CsPbInBr6 (space group P312) was studied in SevenNet-l3i5 (machine-learned potential), where its single-crystal elastic constant C44 equals 3.89 GPa, its highest zone-center phonon frequency of the computed cell equals 151.8 cm-1, its Poisson's ratio (Voigt–Reuss–Hill average) equals 0.312, its polycrystalline P-wave velocity equals 1.794 km/s, its shear sound speed (polycrystalline) equals 0.939 km/s and its Θ_D (elastic) equals 88.02 K.
Within r²SCAN, rhombohedral cesium chromium selenide CsCrSe2 (space group No. 160) is found to have a single-crystal elastic constant C44 of 25.13 GPa, a largest single-site spin moment (m_max) of 3.157 μ_B, a Poisson's ratio (Voigt–Reuss–Hill average) of 0.247, a polycrystalline P-wave velocity of 3.959 km/s, a shear sound speed (polycrystalline) of 2.295 km/s and a Θ_D (elastic) of 254.6 K.
rhombohedral Hg2Zn3Se3Te2 (space group No. 160) was studied in Stillinger-Weber (force field), where its single-crystal elastic constant C44 equals 18.19 GPa, its Poisson's ratio (Voigt–Reuss–Hill average) equals 0.340, its polycrystalline P-wave velocity equals 3.589 km/s, its shear sound speed (polycrystalline) equals 1.769 km/s and its Θ_D (elastic) equals 197.5 K.
Within PET-OMat-S (machine-learned potential), tetragonal MnCo2Ga3 intermetallic (space group No. 123) is found to have a single-crystal elastic constant C44 of 90.54 GPa, a Poisson's ratio (Voigt–Reuss–Hill average) of 0.300, a polycrystalline P-wave velocity of 5.218 km/s, a shear sound speed (polycrystalline) of 2.788 km/s and a Θ_D (elastic) of 399.8 K.
Within MACE-MPA-0 (machine-learned potential), hexagonal CoNiCu2 intermetallic (space group No. 187) is found to have a single-crystal elastic constant C44 of 46.96 GPa, a Poisson's ratio (Voigt–Reuss–Hill average) of 0.323, a polycrystalline P-wave velocity of 5.186 km/s, a shear sound speed (polycrystalline) of 2.652 km/s and a Θ_D (elastic) of 393.2 K.
tetragonal BaAg2Al2 intermetallic (space group No. 129) was studied in PET-OMat-S (machine-learned potential), where its single-crystal elastic constant C44 equals 19.81 GPa, its Poisson's ratio (Voigt–Reuss–Hill average) equals 0.403, its polycrystalline P-wave velocity equals 3.331 km/s, its shear sound speed (polycrystalline) equals 1.345 km/s and its Θ_D (elastic) equals 157.1 K.
hexagonal magnesium iridium palladium germanide Mg4IrPdGe2 (space group No. 187) was studied in SevenNet-l3i5 (machine-learned potential), where its single-crystal elastic constant C44 equals 20.01 GPa and its Poisson's ratio (Voigt–Reuss–Hill average) equals 0.376.
NbNiAl2 (space group P4/mmm) was studied in PET-OMat-S (machine-learned potential), where its single-crystal elastic constant C44 equals 112.3 GPa, its Poisson's ratio (Voigt–Reuss–Hill average) equals 0.264, its polycrystalline P-wave velocity equals 6.744 km/s, its shear sound speed (polycrystalline) equals 3.820 km/s and its Θ_D (elastic) equals 520.1 K.
Within MACE-MPA-0 (machine-learned potential), hexagonal titanium nickel germanide TiNi6Ge6 (space group No. 191) is found to have a single-crystal elastic constant C44 of 68.72 GPa, a Poisson's ratio (Voigt–Reuss–Hill average) of 0.297, a polycrystalline P-wave velocity of 5.708 km/s, a shear sound speed (polycrystalline) of 3.068 km/s and a Θ_D (elastic) of 429.1 K.
tetragonal AgIn2SbTe2 (space group No. 119) was studied in r²SCAN, where its single-crystal elastic constant C44 equals 21.21 GPa, its Poisson's ratio (Voigt–Reuss–Hill average) equals 0.330, its polycrystalline P-wave velocity equals 3.332 km/s, its shear sound speed (polycrystalline) equals 1.680 km/s and its Θ_D (elastic) equals 172.3 K.
trigonal AlBPSb (space group No. 156) was studied in PET-OMAD-S (machine-learned potential), where its single-crystal elastic constant C44 equals 35.18 GPa, its Poisson's ratio (Voigt–Reuss–Hill average) equals 0.261, its polycrystalline P-wave velocity equals 6.099 km/s, its shear sound speed (polycrystalline) equals 3.467 km/s and its Θ_D (elastic) equals 428.6 K.
tetragonal Ti2FeIn intermetallic (space group No. 123) was studied in SevenNet-0 (machine-learned potential), where its single-crystal elastic constant C44 equals 26.58 GPa, its Poisson's ratio (Voigt–Reuss–Hill average) equals 0.390, its polycrystalline P-wave velocity equals 4.989 km/s, its shear sound speed (polycrystalline) equals 2.119 km/s and its Θ_D (elastic) equals 280.4 K.